Computed values

PBEsol predicts that Mo3Al2C [P4132] has a cell parameter a of 6.821 angstrom. Experiment gives it a = 6.862 Å (β-Mn type, polycrystal, synthesized at 4 GPa, measured at ambient pressure, powder XRD).